Simulation summary

O atom occupying a grain-boundary interstice in hcp Ru, asymmetric 64° boundary, (8 -9 1 12)/(3 2 -5 -18), site ranked 82 of 159 from the most stable by a learned potential, 0.8 solute atoms per nm² / r2SCAN / minimum O-Ru distance: 1.98 Å / QTAIM (Bader) atomic charge of the O solute: -1.01 e / Voronoi volume of the O solute: 10.6 Å^3